First-principles data

crystal & space group & case & functional & remark & formation energy [eV/atom] & observed \\
\hline
Ba2MgPd & R3m & - & r²SCAN+rVV10 & - & -0.31 & - \\
In2Se3 & C2/m & - & r²SCAN+rVV10 & - & -0.59 & In2Se3 (SOL-A): formation enthalpy = -78 kcal/mol (298 K) \\
Ba8Rh2Au3 & C2/m & - & r²SCAN & - & -0.46 & - \\
AlxSc1−xF3 (x = 0.75) & R-3c & disordered solid solution & r²SCAN & - & -3.95 & - \\
MgSn2O3 & Pnma & - & r²SCAN & - & -1.83 & - \\
Hg4TeSeS2 & I-42m & - & r²SCAN+rVV10 & - & -0.18 & - \\
Ba7B4S13 & C2/c & - & r²SCAN+rVV10 & - & -1.76 & - \\
FexCo1−xTi2S4 (x = 0.733) & C2/m & disordered solid solution & r²SCAN & One of its two starts of the spins gave no result, and may have been far lower, so its energies are only upper limits & -1.33 & - \\
Y5Si0.75Sn2.25 & P63/mcm & random alloy & r²SCAN & - & -0.83 & - \\
CuAl0.25Ga0.75S2 & I-42d & random alloy & r²SCAN & - & -0.78 & - \\
Mg2Ge0.743Si0.257 & Fm-3m & disordered solid solution & r²SCAN & - & -0.31 & - \\
Bi14PdBr16 & P-1 & - & r²SCAN+rVV10 & - & -0.56 & - \\
Ag3CrF7 & Cm & - & r²SCAN & - & -1.92 & - \\
BaV6O11 & P6_3/mmc & - & r²SCAN & - & -2.78 & - \\
Mg0.492Ca0.508S & Fm-3m & random alloy & r²SCAN & - & -2.03 & - \\
AsP & R3m & - & r²SCAN+rVV10 & - & 0.07 & - \\